First-principles data

monoclinic HfO2 in P21/c, Nb on the Hf site neighboring C on the O site (Nb_Hf–C_O), charge +2, at a 3-fold site of O, C1 symmetry by RPBE at r²SCAN's lattice => d(C–O) at the defect 1.417 angstrom
dried a-SiO2 with strained, exposed Si atoms and 1.4 free OH groups per nm², C atom (in C5H7O2; bonded to O and 2 C; one of 2 alike) of reacted acetylacetone (enol) (split into C5H7O2 (on Si) and H (on O)), coverage 0.69 per nm² by r²SCAN+rVV10 (remark: one small patch, and a learned potential made the glass; the surface is metastable, as it has a lower form; other products may be lower) => C–O bond length 1.27 angstrom, d_min(C–C) 1.41 angstrom, largest bonded C–C distance 1.49 angstrom, vertical distance above the highest heavy atom of the adsorbate-free surface -0.2 angstrom